Computed values

the reaction Me-amd* + O* → CH3NC(CH3)NCH2* + OH* on Ru(0001) (Me-amd: N,N'-dimethylacetamidinate) was studied in rev-vdW-DF2 (remark: not checked against measurements), where its reaction energy relative to isolated adsorbed species, without coadsorbate interactions equals 0.31 eV. the reaction MoCp(CO)2(NO)* → Mo(CO)2(NO)* + (Cp)* on Mo(110) was studied in r²SCAN+rVV10//rev-vdW-DF2 (remark: this method puts whole depositions too far uphill), where its reaction energy relative to isolated adsorbed species, without coadsorbate interactions equals 0.13 eV.